Calculated properties

PBEsol predicts that BaSrHf2O6 (space group I-42m, #121) has a wavenumber of the lowest-lying optical phonon at the Brillouin zone centre (negative if imaginary) of -41.37 cm-1. PET-OMat-S (machine-learned potential) predicts that Sr3CoPtO6 (space group R-3c, #167) (remark: without LO-TO splitting) has a highest optical phonon frequency at Γ of 611 cm-1. PBEsol+DMFT predicts that ZrMoS2Te2 (space group P3m1, #156) has a largest screened d-shell local moment in the paramagnetic phase of 0.000 Bohr magnetons, a max. d-shell μ_inst of 1.801 Bohr magnetons and a ratio of the quasiparticle effective mass to the band mass of 1.015. PBEsol gives LaCdIn5 (space group P4/mmm, #123) a wavenumber of the lowest-lying optical phonon at the Brillouin zone centre (negative if imaginary) of 39.87 cm-1. PET-OMAD-S (machine-learned potential) predicts that Ti3WCN2 (space group Imm2, #44) has an arithmetic mean of the Voigt and Reuss shear moduli of 142.4 GPa, a Hill Young's modulus EH of 357.8 GPa, a Poisson's ratio (Voigt–Reuss–Hill average) of 0.256, a longitudinal wave speed cL in a polycrystal of 7.296 km s⁻¹, an aggregate shear-wave velocity VS of 4.178 km s⁻¹ and a Debye temperature from elastic constants of 627.4 K. SevenNet-l3i5 (machine-learned potential) predicts that MnFePtNi9 (space group P4mm, #99) (remark: without LO-TO splitting) has a highest optical phonon frequency at Γ of 291 cm-1. vdW-DF-C09 predicts that WCl3Br (space group C2/m, #12) (pressurized to 2 GPa) has a calculated band gap of 0.00 eV. PBEsol predicts that Ru3Pd3Al5Sn (space group Cmm2) (+0.5% biaxial strain in the (001) plane) has a volume per atom of 14.2 Å³ per atom.